Computed values

Within transition-state theory on rev-vdW-DF2//r2SCAN+rVV10 (no better than guessing on published processes), the initial uptake of tetrakis(dimethylamido)molybdenum after the inhibitor butanethiol (100 Pa; a layer with a one-molecule gap in each cell wherever it stays) on TiN(100) (bare) versus OH-terminated a-SiO2 at 4.1 per nm² (precursor at 10 Pa) (remark: this method missed its lab check on sticking probabilities; first steps on ideal surfaces, not a film's selectivity; one patch of a glass that a learned potential made; the slab has a lower form; this approach missed its lab check on selectivity; uptake on SiO2 may be too high; uptake on TiN(100) is rough) is found to have a log₁₀ of the uptake-rate ratio of TiN(100) to SiO2 at 150 °C of -52.4, a log₁₀ of the uptake-rate ratio of TiN(100) to SiO2 at 250 °C of -44.4 and a log₁₀ of the uptake-rate ratio of TiN(100) to SiO2 at 350 °C of -39.0.